We ran DFT-r2SCAN on a neutral missing Se atom in cubic Cu3MgScSe4 in P-43m (selenium-rich environment) and found that its formation energy is 3.6 eV.
When a neutral missing O atom in tetragonal Sr2GaNbO6 in I4/m (oxygen-rich environment) is calculated with DFT-r2SCAN, the formation energy is 5.9 eV.
We ran DFT-r2SCAN on a neutral missing N atom in tetragonal Ta2N3 in P-4m2 (nitrogen-rich environment) and found that its formation energy is 2.3 eV.
We ran DFT-r2SCAN on a neutral O vacancy in KSrBi2O6 in P21/m (O-rich) and found that its formation energy is 1.3 eV.
We ran DFT-r2SCAN on a neutral missing O atom in triclinic Ag3Mo2O8 in P-1 (oxygen-rich environment) and found that its formation energy is 1.1 eV.
When a neutral missing O atom in tetragonal BaLaCuO4 in I4mm (oxygen-rich environment) is calculated with DFT-r2SCAN, the formation energy is 1.3 eV.
When a neutral missing Cd atom in orthorhombic K4CdBeO4 in I222 (cadmium-rich environment) is calculated with DFT-r2SCAN, the formation energy is 2.6 eV.
We ran r2SCAN+rVV10 on a neutral missing Cl atom in cubic TlInCl2 in Fm-3m (chlorine-rich environment) and found that its formation energy is 3.1 eV.
When a neutral O vacancy in AcAsO4 in P21/c (O-rich) is calculated with DFT-r2SCAN, the formation energy is 2.8 eV.
When a neutral missing Si atom in monoclinic LiSi11BO24 in C2 (silicon-rich environment) is calculated with DFT-r2SCAN, the formation energy is 12.9 eV.
When a neutral missing Zn atom in cubic TiPt2Zn in Fm-3m (zinc-rich environment) is calculated with DFT-r2SCAN, the formation energy is 1.5 eV.
We ran DFT-r2SCAN on a neutral missing Ag atom in monoclinic Ag2Au3S5 in C2/m (silver-rich environment) and found that its formation energy is 1.4 eV.